Calculated properties

When a (11-22)-oriented surface of HfTi2 (space group P6/mmm) is calculated with DFT (r2SCAN), the work function is 3.81 eV. When a (110)-oriented surface of ScAg4 (space group I4/m) is calculated with r2SCAN+rVV10, the work function is 4.29 eV. We ran DFT-PBE on a (111)-oriented surface of ScZr3 (space group Pm-3m) and found that its work function is 4.05 eV. When a (001)-oriented surface of KZr2TeS3 (space group I4/mmm) is calculated with r2SCAN+rVV10, the work function is 4.78 eV. When a (201)-oriented surface of Sr2Pd6Tl (space group C2/m) is calculated with DFT (r2SCAN), the work function is 3.89 eV. We ran DFT-PBE on the (100) surface of LiSe (space group Fm-3m) and found that its work function is 5.74 eV. When a (10-14)-oriented surface of La2PtGe (space group R-3m) is calculated with DFT (r2SCAN), the work function is 3.64 eV. When a (001)-oriented surface of BaNiP (space group Pnma) (treated as non-magnetic) is calculated with DFT (r2SCAN), the work function is 1.82 eV.